Hf4Nb4Ni3Pd [I4mm] / HSE06 (remark: doubtful: it includes the strain energy of another functional's geometry) / formation energy: -0.26 eV atom⁻¹
Mg3ZnS2SeTe [Pm] / PET-OMat-S (machine-learned potential) / formation energy: -1.10 eV atom⁻¹
Zn5S2Se2Te [R3m] / AM05 (remark: doubtful: it includes the strain energy of another functional's geometry) / formation energy: -0.61 eV atom⁻¹
Sr2AuAs [Fm-3m] / vdW-DF / formation energy: -1.16 eV atom⁻¹
AgInGa4Te3SSe4 [Cm] / HSE06 / formation energy: -0.54 eV atom⁻¹
PbHg2ZnTe4 [Pmm2] / PBEsol+D3 / formation energy: -0.09 eV atom⁻¹
Sr2SCl2 [P-3m1] / rVV10 (remark: doubtful: it relaxed to a cell whose proportions differ from the given one's by over 8%) / formation energy: -2.55 eV atom⁻¹
In2CoNiSb2 [R3m] / PBEsol / formation energy: -0.13 eV atom⁻¹
KLiAgVTe4 [I-4] / HSE06 / formation energy: -0.54 eV atom⁻¹
CsBiSTe [R3m] / RPA@r2SCAN / formation energy: -0.82 eV atom⁻¹
BaPdGeSi2 [I4mm] / mBEEF / formation energy: -0.49 eV atom⁻¹
ordered PbS0.8Se0.2 [C2/m] / PBEsol / formation energy: -0.56 eV atom⁻¹